DFT results

- reaction 1/2 [Cu(iPr-amd)]2(g) + 7/2 [AlH(CH3)2]2(g) → CuAl2(s) + Al(iPr-amd)(CH3)2(g) + 4 Al(CH3)3(g) + 7/2 H2(g), iPr-amd: N,N'-diisopropylacetamidinate: ωB97M(2) with measured sublimation enthalpies and rev-vdW-DF2's formation energy of the solid (remark: the same calculation in ωB97M-V missed its lab check) ΔH_rxn(298 K) 0.05 eV
- amorphous oxide of Ga and Zn in the atomic ratio 1:1, Ga atom (bonded to 4 O at 1.82 to 1.87 Å), pristine, quenched model 4: HSE06 on r²SCAN geometries (remark: such values missed their lab check; a learned potential made the glass) ⁷¹Ga quadrupolar coupling constant C_Q -14.0 MHz
- SiCl₃OC(CH₃)(CHC(CH₃)(O))* → SiCl₂OC(CH₃)(CHC(CH₃)(O))* + Cl* on Sc/Si-terminated ScSi(010) (axes c < a < b): harmonic transition-state theory on RPBE//rev-vdW-DF2 (remark: it probably has a faster way to split) log10 of the reverse rate constant in s⁻¹ at 300 °C, per site at unit coverages -8.3, log₁₀ of the surface reaction probability per collision from the gas phase at 300 °C 0.0
- added bromine atom in amorphous TiSi, results from individual cells averaged: r²SCAN (remark: not checked against measurements; a site's energy may be too low, if the glass itself settled; a most stable site has a host atom moved to another place, and a lower one may have been missed; a saddle's energy may be too low, if the glass itself settled; an unconverged hop may be higher; the chain of hops may not join up in DFT; a learned potential made the glass) zero-point vibrational correction to Ea for diffusion -0.01 eV
- clean silicon (100) surface with p(2×2) dimer buckling, band of the bend of CH bonded to two C and Hf (mixed with the C-C stretch of CH bonded to two C and Hf; the 3rd highest in wavenumber of 6 such; one mode per cell) at the reacting site after the step HfCp(NMe2)3 → Hf(C5H5)(NMe2)2* + NMe2*, cell covering 1.2 square nanometres: GGA-PBEsol (remark: not checked against measurements; the product may have lower forms; rough, from few k-points) in-plane IR intensity per cell (x + y) 30 km/mol
- bare (0001)-oriented Ru, band of the symmetric Ru-C stretch of CH3 bonded to three Ru (one mode per cell) at the reacting site after the step OMe* → O* + CH3* (earlier: OMe is adsorbed alone), cell covering 1.0 square nanometres: r²SCAN+rVV10 (remark: the product may have lower forms) ⟨d⟩ of the stretching bonds 2.289 Å, interatomic force constant along the bond axis, from the Cartesian Hessian 2.1 eV/Å²
- gas-phase reaction TiEt4 + H2S → TiEt3(SH) + C2H6: ωB97M-V//PBE0-D3(BJ) (remark: not checked against measurements; the barrier from the reactants' complex may be much higher) HTS − ΣH(separated reactants) at 298 K, one step 31.2 kJ/mol, GTS − ΣG(separated reactants) at 298 K and 1 bar, one step 86 kJ/mol, GTS − ΣG(separated reactants) at 500 K and 1 bar, one step 122 kJ/mol, GTS − ΣG(separated reactants) at 700 K and 1 bar, one step 157 kJ/mol
- SiH2(NHtBu)2 adsorbed on bare β-Ga2O3(010), coverage 0.49 per nm², reacted: split into SiC4H11N (on Ga and O) and C4H11N (unbound), 1 Si-H and 1 Si-N bonds opened and 1 N-H bond formed: HSE06-D3//r²SCAN+rVV10 (remark: not checked against measurements; the surface is metastable, as it has a lower form; other products may be lower) energy of reactive adsorption from the gas phase, negative for exothermic adsorption -3.81 eV
- amorphous Ga-Zn oxide (Ga:Zn = 5:1), O atom (bonded to 3 Ga; 2.69 Å from the defect) at an O vacancy (charge +2; the missing O was bonded to 3 Ga; nearest metals Ga at 2.0 Å, Ga at 2.1 Å, Ga at 2.7 Å, Ga at 2.9 Å and Ga at 3.3 Å): LAK on r²SCAN geometries (remark: such values missed their lab check; a learned potential made the glass; includes a lasting rearrangement of the glass) ¹⁷O NMR quadrupolar coupling parameter C_Q 5.61 MHz
- ZrSiO₄ (space group #141), (Al_Si + Hᵢ) complex, charge +1, spin 1/2, about C1 symmetry, nucleus: O with 1 Si at 1.64 Å and 2 Zr at 2.19 to 2.32 Å, 2.79 Å from the atom with the most spin: r²SCAN on HSE06 geometries (remark: in a test radical the isotropic part was over 25% off the all-electron value) ¹⁷O isotropic hyperfine coupling constant -5.71 MHz, ¹⁷O anisotropic hfi parameter (A∥ − a)/2 -5.84 MHz
- a bilayer of GaSe-type GaInS2 (S-Ga-In-S from the bottom) on PtSe2 in AbC AccA stacking, sites lettered from the bottom, anions in capitals, strained to a common lattice: DFT-LDA (remark: not checked against measurements) valence band edge referenced to the upper vacuum level -5.885 eV, conduction-band minimum (CBM) measured from the upper-surface vacuum level -4.684 eV
- amorphous oxide of In and Ga in the atomic ratio 1:5, Ga atom (bonded to 5 O; 3.38 Å from the defect) at interstitial H (charge -1; as a hydroxyl; nearest metals Ga at 2.3 Å, Ga at 2.7 Å, Ga at 2.7 Å, Ga at 2.7 Å and In at 2.8 Å): r²SCAN (remark: such values missed their lab check; a learned potential made the glass; metals trap two of the electrons, and in HSE06 such forms are almost never as stable as charge +1; includes a lasting rearrangement of the glass) ⁷¹Ga quadrupolar coupling constant C_Q 12.9 MHz, EFG asymmetry parameter η 0.84
- amorphous Si4O5N2, reaction Si-O + H2 → Si-H + H-O of one molecule with one Si-O bond, at one 1.65 Å bond picked as typical, with the attacked Si bonded to 2 O and 2 N, and the leaving O to 2 Si at an angle of 139° to the bond, in the product: r²SCAN+rVV10 (remark: a learned potential made the glass) interatomic distance from the attacked Si center to the leaving-group O 2.94 Å, Si(attacked)–H(attacking, from the molecule) distance 1.43 Å, H···H distance (attacking atom of the molecule to transferred atom) 1.94 Å, r(leaving O···transferred H) 0.97 Å
- Al(acac)(CH₃)₂ on the Pt(111) surface, acac: acetylacetonate: detailed balance with unit sticking on optB88-vdW//rev-vdW-DF2 (remark: the same calculation in rev-vdW-DF2 missed its lab check on binding energies; a bond is so stretched that an adsorbate may be little more than its pieces; some starts fell apart, so it may be short-lived) log10 k_des(200 °C) in s⁻¹ 2.1, log10 k_des(300 °C) in s⁻¹ 5.2, log10 k_des(400 °C) in s⁻¹ 7.4
- surface-hydroxylated α-Al₂O₃(0001) with bridge-bonded OH at an areal density of 15.3 nm⁻², band of the O-H stretch of weakly hydrogen-bonded OH bonded to two Al (one mode per cell) at the reacting site after the step O-SiMe3* + TiCl4 → O-TiCl3* + SiMe3Cl (earlier: SiMe3(NMe2) binds at O-H and loses NMe2 as HNMe2), cell covering 1.4 square nanometres: rev-vdW-DF2 (remark: such values missed their lab check in r2SCAN+rVV10; the product may have lower forms) harmonic frequency ω 3521 cm-1
- clean monoclinic ZrO₂(001), ordered monolayer of the alcohol C18H38O (R-OH → RO* + H*, R = octadecyl, H* on a surface anion), 2.48 molecules/nm², 2 per cell: rev-vdW-DF2 (remark: this kind of calculation missed its lab check; such tilts were far too large) avg. tail tilt vs. surface normal 64.5 °